The reaction SiH3CH3(g) → SiH2CH3* + H* (dissociative adsorption) at the two atoms of one dimer (bare Si and bare Si) on clean Si(001)-2×1, calculated in a cell of four dimers (1.18 nm² cell) was studied in r²SCAN+rVV10, where its transition-state interatomic distance of the Si–Si bond made in the reaction equals 2.81 Å, its R(H-Si) in the transition-state geometry, new bond equals 1.60 Å, its R(Si-H) in the transition-state geometry, bond broken equals 1.74 Å and its lower bound on ν‡ (imaginary mode, absolute value) equals 144 cm-1.